| Compound | Symmetry | System | Method | Remark | Result |
|---|---|---|---|---|---|
| monoclinic ZrO2 | P21/c | Nb on Zr's site next to Y on Zr's site, charge -1, spin 1/2, about C1 symmetry, nucleus: O with 3 Zr at 2.12 to 2.29 Å and 1 Nb at 2.20 Å, 2.2 Å from the atom with the most spin | DD-PBE0 on HSE06 geometries | the sign means little, as η is near 1 | electric quadrupole interaction constant eQV_zz/h of O-17 -1.13 MHz |
| sapphire (aluminum oxide) | - | Cd substitutional on Al, charge 0, spin 1/2, about C1 symmetry, nucleus: O with 3 Al at 1.81 to 1.92 Å and 1 Cd at 2.05 Å, 2.81 Å from the atom with the most spin | r2SCAN on HSE06 geometries | - | electric quadrupole interaction constant eQV_zz/h of O-17 2.08 MHz; net unpaired spin inside the atomic Voronoi polyhedron 0.060 electrons |
| m-hafnia | - | O vacancy paired with a Sc substitutional on Hf, charge 0, spin 1/2, on the O site with 3 Hf at a mean 2.08 Å, about C1 symmetry, nucleus: O with 3 Hf at 2.04 to 2.16 Å, 3.73 Å from the atom with the most spin | r2SCAN on HSE06 geometries | - | electric quadrupole interaction constant eQV_zz/h of O-17 0.98 MHz; net unpaired spin inside the atomic Voronoi polyhedron 0.034 electrons |
| zircon-type hafnium silicate | - | vanadium substitutional on Hf, charge 0, spin 1/2, about D2d symmetry, nucleus: O with 1 Si at 1.62 Å and 2 Hf at 2.12 to 2.26 Å, 4.04 Å from the atom with the most spin, mean of 8 alike | r2SCAN on HSE06 geometries | the sign means little, as η is near 1 | electric quadrupole interaction constant eQV_zz/h of O-17 -2.65 MHz |
| HfZrO4 | Pc | La on Zr's site next to Ta on Hf's site, polar orthorhombic phase, Hf and Zr in alternate (001) planes, charge +1, spin 1/2, about C1 symmetry, nucleus: O with 1 O at 2.07 Å, 1 Hf at 2.08 Å, 1 Zr at 2.12 Å and 1 La at 2.32 Å, with the most spin | r2SCAN on HSE06 geometries | a lower, rearranged state exists | electric quadrupole interaction constant eQV_zz/h of O-17 -8.10 MHz; net unpaired spin inside the atomic Voronoi polyhedron 0.491 electrons |
| rutile TiO2 | P42/mnm | Ga on Ti's site next to a vacancy of O, charge 0, spin 1/2, about C1 symmetry, nucleus: O with 3 Ti at 1.86 to 2.02 Å, 2.02 Å from the atom with the most spin | DD-PBE0 on HSE06 geometries | the defect's images may have set the spin's place; the sign means little, as η is near 1 | electric quadrupole interaction constant eQV_zz/h of O-17 -1.20 MHz |
| monoclinic gallium(III) oxide | - | Ca substitutional on Ga paired with a Be substitutional on Ga, charge -1, spin 1/2, on the Ga site with 4 O at a mean 1.84 Å and the Ga site with 6 O at a mean 2.00 Å, about C1 symmetry, nucleus: O with 1 Be at 1.73 Å, 1 Ga at 2.06 Å and 1 Ca at 2.33 Å, with the most spin | r2SCAN on HSE06 geometries | - | electric quadrupole interaction constant eQV_zz/h of O-17 -13.1 MHz; net unpaired spin inside the atomic Voronoi polyhedron 0.784 electrons |
| quartz (silica) | P3₂21 | Si vacancy paired with a S substitutional on O, charge +1, spin 1/2, about C1 symmetry, nucleus: O with 1 S at 1.57 Å and 1 Si at 1.66 Å, 1.57 Å from the atom with the most spin | r2SCAN on HSE06 geometries | this charge is never the stable one | electric quadrupole interaction constant eQV_zz/h of O-17 -8.77 MHz; net unpaired spin inside the atomic Voronoi polyhedron 0.062 electrons |